DFT results

PBEsol predicts that AgPtCuAl (P4/mmm) (SL with (m, n) = (2, 2)) has a calculated energy band gap of 0.00 eV.
PBE gives CrMoN₂ (P3m1) (SL with (m, n) = (2, 2)) a calculated energy band gap of 0.00 eV.